{"compound": "HfW2TiO8", "space_group": "Cmmm, orthorhombic", "system": "-0.5% [001] uniaxial strain", "method": "DFT-PBE", "mean density of states in a window of roughly ±0.4 eV centred on EF [states/eV per atom]": 0.418, "energy difference ΔE with respect to the unstrained lattice [meV per atom]": 0.299, "σ (uniaxial, tension positive) [GPa]": -1.514}